| Compound | System | Method | Remark | Result |
|---|---|---|---|---|
| amorphous SiO2 with 4.1 Si-CH3 per nm² | N atom (bonded to O and Si of the surface) of adsorbed atomic N, coverage 0.69 per nm² | r2SCAN ΔSCF on r2SCAN+rVV10 geometries | not checked against measurements; one small patch, and a learned potential made the glass; at best metastable, as a reacted form is lower; a bond of the surface opens; less sure, as electrons probably drifted into a level that the hole pulls down; about the mean of a spin-split line | core-level N 1s binding-energy shift (relative to N bonded to 3 H in gaseous NH3) -0.96 eV; final-state (screening) part of the N 1s shift (relative to N bonded to 3 H in gaseous NH3) -2.54 eV |
| C2H5 on Ru(0001) with 0.6 p-cymene nm⁻² preadsorbed | 1.59 nm² cell, cymene: p-cymene | rev-vdW-DF2 | this method missed its lab check on clean surfaces | formation energy (against CH4(g) and H2(g)) 0.82 eV |